DFT results

- orthorhombic CuGeMnS4 in Imma: r2SCAN field gradient Vzz (Cu) 0.26 ×10²¹ V/m², field gradient's asymmetry (Cu) 0.28, quadrupole coupling size (Cu) 1.37 MHz, highest NQR line (Cu) 0.693 MHz, field gradient Vzz (Mn) 0.39 ×10²¹ V/m², field gradient's asymmetry (Mn) 0.04
- tetragonal Ru2Sc3Sn in P4/mmm: r2SCAN field gradient Vzz (Ru) 3.48 ×10²¹ V/m², field gradient's asymmetry (Ru) 0.00, quadrupole coupling size (Ru) 38.8 MHz, highest NQR line (Ru) 11.6 MHz, field gradient Vzz (Sn) -6.59 ×10²¹ V/m², field gradient's asymmetry (Sn) 0.00
- rhombohedral F9FrRa2Zn2 in R3m: r2SCAN field gradient Vzz (Fr) 10.2 ×10²¹ V/m², field gradient's asymmetry (Fr) 0.00
- orthorhombic Au2K2ORb2 in Immm: r2SCAN field gradient Vzz (Rb) -8.54 ×10²¹ V/m², field gradient's asymmetry (Rb) 0.81, quadrupole coupling size (Rb) 27.6 MHz, highest NQR line (Rb) 15.2 MHz, field gradient Vzz (K) -5.31 ×10²¹ V/m², field gradient's asymmetry (K) 0.24
- Au10In3 in P63/m: r2SCAN field gradient Vzz (In) -1.18 ×10²¹ V/m², field gradient's asymmetry (In) 0.33, quadrupole coupling size (In) 21.9 MHz, highest NQR line (In) 3.63 MHz
- hexagonal Al3Cu2NiSc3 in P-62m: r2SCAN field gradient Vzz (Sc) 0.83 ×10²¹ V/m², field gradient's asymmetry (Sc) 0.90, quadrupole coupling size (Sc) 4.42 MHz, highest NQR line (Sc) 0.865 MHz, field gradient Vzz (Ni) 3.27 ×10²¹ V/m², field gradient's asymmetry (Ni) 0.00
- LiScS2 in R-3m: r2SCAN field gradient Vzz (Li) 0.008 ×10²¹ V/m², field gradient's asymmetry (Li) 0.00, quadrupole coupling size (Li) 0.0081 MHz, highest NQR line (Li) 0.0041 MHz, field gradient Vzz (Sc) 0.047 ×10²¹ V/m², field gradient's asymmetry (Sc) 0.00
- monoclinic Au2Cs2Te4U in C2/m: r2SCAN+rVV10 field gradient Vzz (Cs) 4.55 ×10²¹ V/m², field gradient's asymmetry (Cs) 0.41, quadrupole coupling size (Cs) 0.377 MHz, highest NQR line (Cs) 0.079 MHz
- rhombohedral CoO6Rh2Ti in R3: r2SCAN+U field gradient Vzz (Co) 10.2 ×10²¹ V/m², field gradient's asymmetry (Co) 0.00, quadrupole coupling size (Co) 103 MHz, highest NQR line (Co) 22.1 MHz, field gradient Vzz (Ti) 2.21 ×10²¹ V/m², field gradient's asymmetry (Ti) 0.00
- rhombohedral Ir2NiSn4 in R-3m: r2SCAN field gradient Vzz (Ni) -5.38 ×10²¹ V/m², field gradient's asymmetry (Ni) 0.00, quadrupole coupling size (Ni) 21.1 MHz, highest NQR line (Ni) 10.5 MHz
- trigonal I8In2NaRb in P-3: r2SCAN+rVV10 field gradient Vzz (Rb) 0.071 ×10²¹ V/m², field gradient's asymmetry (Rb) 0.00, quadrupole coupling size (Rb) 0.228 MHz, highest NQR line (Rb) 0.114 MHz, field gradient Vzz (Na) -0.095 ×10²¹ V/m², field gradient's asymmetry (Na) 0.00
- orthorhombic Ac2CIN3 in Cmmm: r2SCAN field gradient Vzz (C) -3.96 ×10²¹ V/m², field gradient's asymmetry (C) 0.04, field gradient Vzz (I) 3.04 ×10²¹ V/m², field gradient's asymmetry (I) 0.31, quadrupole coupling size (I) 50.6 MHz, highest NQR line (I) 14.9 MHz